First-principles data

CoIrNi2Si4 (space group #6) by MACE-MPA-0 (machine-learned potential) → K0 172 GPa
HfSSe, 2D slab by LDA → calculated band gap Eg 0.54 eV